Compound & Case & Theory & Remark & Electronic energy change of the reaction, ΔE [eV] & ΔG at 200 °C with each gas at 1 bar [eV] & ΔG at 300 °C with each gas at 1 bar [eV] & ΔG at 400 °C with each gas at 1 bar [eV] \\
\hline
reaction Ru(tmm)(CO)3(g) + 3 O2(g) → Ru(s) + 2 CO2(g) + 5 CO(g) + 3 H2(g) & tmm: trimethylenemethane & r2SCAN+rVV10//rev-vdW-DF2 & this method missed its lab check, putting depositions too far uphill & -6.44 & -11.07 & -11.88 & -12.70 \\
the reaction MoO2I2(g) + 3 CH3CH2OH(g) → Mo(s) + 3 CH3CHO(g) + 2 H2O(g) + 2 HI(g) & - & r2SCAN+rVV10//rev-vdW-DF2 & this method missed its lab check, putting depositions too far uphill & 3.50 & 0.93 & 0.49 & 0.06 \\